First-principles data

- gaseous GaI3⁺, doublet, cation of: gallium triiodide: ωB97X-D3(BJ) shortest distance from the central gallium atom to a ligand iodine atom 2.371 Å, longest center-to-ligand Ga–I distance 2.487 Å, minimum I-Ga-I angle 82 degrees, largest I–Ga–I bond angle 139 degrees